DFT results

Calculations on ordered Zr<sub>0.5</sub>Hf<sub>0.25</sub>Ti<sub>0.25</sub>O<sub>2</sub> (space group Immm) with B3LYP (remark: doubtful: it includes the strain energy of another functional's geometry) yield a mixing energy relative to ZrTiO<sub>4</sub> and ZrHfO<sub>4</sub> in the Cmmm structure of 3.363 meV/atom.